Computed values

At the rev-vdW-DF2 on r²SCAN+rVV10 geometries level, one triplet O2 molecule in vitreous Y$_2$Si$_2$O$_7$ (lowest-energy site in one cell, centered 2.4 Å from the nearest atom of the pristine glass, shortest contact O–Y 2.65 Å) (remark: not checked against measurements; a learned potential made the glass; the search can miss sites where the gas takes an electron or reacts) shows a ΔE$_{sol}$ (free gas → dissolved state, negative if exothermic) of 0.13 eV.

At the HSE06 on r²SCAN geometries level, an extra Ge atom in organosilicate glass (SiCOH), CH$_2$ bridge fraction 25% (q = 0, average of the lowest-energy sites of the cells) (remark: not checked against measurements; the glass is a bond-switching model) shows a solution energy referenced to the isolated Ge atom of -1.55 eV.